r²SCAN predicts that Mo substituting for Au in TiAu₂ (I4/mmm, no. 139) (1 in 18) has a unit cell dimension a of 3.421 Å, a lattice parameter c of 8.621 Å, an average distance from the dopant site to its 10 nearest neighbors of 2.788 Å and a per-atom volume change ΔV/V0 of -0.331 %.
r²SCAN predicts that As substituting for Se (next to 1 Cd, 1 Mg and 2 Zn) in MgCdZn₂Se₄ (Cm, no. 8) (1 in 16) has a unit cell dimension a of 13.69 Å, a cell length b of 4.125 Å, a lattice parameter c of 7.184 Å, an average distance from the dopant site to its 4 nearest neighbors of 2.494 Å and a per-atom volume change ΔV/V0 of -0.014 %.
r²SCAN gives HfZr6N7 (C2/m) a unit cell dimension a of 10.74 Å, a cell length b of 3.237 Å and a lattice parameter c of 9.706 Å.
r²SCAN gives Be substituting for Mg (4-fold site) in magnesium boron nitride (P4/mmm, no. 123) (1 in 12) a unit cell dimension a of 3.058 Å, a lattice parameter c of 7.869 Å, an average distance from the dopant site to its 4 nearest neighbors of 1.990 Å and a per-atom volume change ΔV/V0 of -1.157 %.
r²SCAN gives Zn substituting for Li (site 1 of 2) in Li₂BeSiSe₄ (I4̄, no. 82) (6.25% Zn) a unit cell dimension a of 5.763 Å, a lattice parameter c of 10.13 Å, an average distance from the dopant site to its 4 nearest neighbors of 2.486 Å and a per-atom volume change ΔV/V0 of -0.175 %.
r²SCAN predicts that S substituting for Se in ordered Ta₀.₅Nb₀.₅Se₄ (P422, no. 89) (6.25% S) (remark: doubtful: the cells may differ in a second way, such as a distortion that only some of them made, so their differences needn't come from the stated change) has a unit cell dimension a of 5.947 Å, a lattice parameter c of 6.448 Å and a per-atom volume change ΔV/V0 of -0.463 %.
r²SCAN predicts that Sr2Au2Al (C2/m) has a unit cell dimension a of 11.91 Å, a cell length b of 4.512 Å and a lattice parameter c of 11.38 Å.
r²SCAN gives In substituting for Ir in Ca₅Ir₃O₁₂ (P6̄2m, no. 189) (1 in 6) a unit cell dimension a of 9.400 Å, a lattice parameter c of 3.218 Å, an average distance from the dopant site to its 6 nearest neighbors of 2.170 Å and a per-atom volume change ΔV/V0 of 1.361 %.